DFT results

Formula  Symmetry  Theory  Band gap by r2SCAN with spin-orbit coupling [eV]
CoSbS  Pbca  r2SCAN with spin-orbit coupling  0.64